First-principles data

compound  space group  system  theory  workfunction [eV]
NbV₅W₄(110) slab  P4/mmm, no. 123  thickness t = 8.6 Å  r2SCAN  4.8
AuNiSb(110) slab  F4̄3m, no. 216  thickness t = 10.6 Å  HISS+SOC  5.0
Ta₄PtNi(101) slab  P4/mcc, no. 124  thickness t = 5.9 Å  HSE06  4.3
TiAg₄(100) slab  I4/m, no. 87  thickness t = 12.8 Å  OFR2  4.3
Nb₃In(110) slab  P4/mmm, no. 123  thickness t = 4.8 Å  HSE06  4.6
Sr₂MgPt₂Sn₃(010) slab  Cm, no. 8  thickness t = 8.8 Å  HSE06  3.7
LaRuIn4  -  (001) film, about 15 Å thick (on the ordered crystal's own axes), with Ga for the outermost In  HSE06  3.2
Sc₂RuAl₃(101̄0) slab  P6₃/mmc, no. 194  thickness t = 9.1 Å  r2SCAN  3.6